{"formula": "monoclinic CsY10Ni8Bi8Te4", "sg": "Pm", "xc": "r²SCAN+rVV10", "bulk modulus [GPa]": 43}
{"formula": "hexagonal Ti2GaO", "sg": "P6_3/mmc", "xc": "DFT-r2SCAN", "bulk modulus [GPa]": 165}
{"formula": "monoclinic CaYMnNbO6", "sg": "Pc", "xc": "DFT-r2SCAN", "bulk modulus [GPa]": 155}
{"formula": "monoclinic TlNb3O8", "sg": "C2/m", "xc": "r²SCAN+rVV10", "bulk modulus [GPa]": 75}
{"formula": "monoclinic MgSc7In8Te16", "sg": "C2/m", "xc": "r²SCAN+rVV10", "bulk modulus [GPa]": 39}
{"formula": "trigonal Sc7In2B10Bi", "sg": "P3m1", "xc": "DFT-r2SCAN", "bulk modulus [GPa]": 112}
{"formula": "monoclinic Ba4SnGe", "sg": "P2_1/m", "xc": "DFT-r2SCAN", "bulk modulus [GPa]": 22}
{"formula": "monoclinic K5As4", "sg": "P2_1/c", "xc": "r²SCAN+rVV10", "bulk modulus [GPa]": 15}
{"formula": "tetragonal Rb3W2Si2N8", "sg": "P-4m2", "xc": "DFT-r2SCAN", "bulk modulus [GPa]": 124}
{"formula": "Li2Sc2Hf3N6", "sg": "R-3m", "xc": "DFT-r2SCAN", "bulk modulus [GPa]": 195}
{"formula": "CaIr2O6", "sg": "P-31m", "xc": "DFT-r2SCAN", "bulk modulus [GPa]": 112}
{"formula": "TaNbC", "sg": "P3m1", "xc": "DFT-PBEsol", "bulk modulus [GPa]": 252}